Simulation summary

[r²SCAN] Ru2SrBaO6 (Imm2, #44): DOS within ~0.2 eV of EF = 0.214 states/eV per atom, spin polarization near the Fermi level = -92.57 %, maximum atom-resolved spin moment = 1.085 Bohr magnetons
[revPBE] rock-salt TiN (Fm-3m) (remark: without LO-TO splitting): top zone-centre optical mode = 494 cm^-1
[rev-vdW-DF2] Na4Br3Cl (Pm-3m, #221), at 2 GPa: directionally averaged hole effective mass (harmonic mean) = 0.957 m₀
[LAK] 1T-HfS2: directionally averaged hole effective mass (harmonic mean) = 0.686 m₀
[PBEsol+SOC] WTa2 (Fmmm, #69), +1.5% uniaxial strain along [100], other dimensions held: DOS within ~0.2 eV of EF = 0.942 states/eV per atom, average band velocity magnitude at EF = 5.378 10⁵ m/s
[HSE06@PBE] WMoNa4O8 (F-43m, #216), +1.2% uniaxial strain along [110]: calculated Eg (direct) = 6.413 eV
[PET-OMAD-S (machine-learned potential)] InS, two-dimensional crystal, +4.5% uniaxial strain along a shortest lattice vector, other dimensions held (remark: without LO-TO splitting): top zone-centre optical mode = 275 cm^-1
[r²SCAN] CuAlTi2O6 (R3), -0.75% biaxial strain in the (0001) plane: strain perpendicular to the (0001) plane = 0.585 %
[GGA-PBEsol] Bi2HfSrSb2 (Aem2, #39): cell volume per atom = 29.2 Å^3/atom
[CHGNet 0.3.0 (machine-learned potential)] GeSi2N4 (R3m), at 10 GPa: cell volume per atom = 8.7 Å^3/atom
[GW (G0W0 from PBE)] h-BN (P63/mmc), at 0.5 GPa: calculated energy band gap = 4.83 eV; vs experiment: BN (h-BN, P63/mmc) at ambient pressure: band gap = 6.1 eV
[GGA-PBE] NiCo7Fe8 (P4/mmm, #123), at 6 GPa (remark: doubtful): total magnetic moment per atom = 2.21 μ_B/atom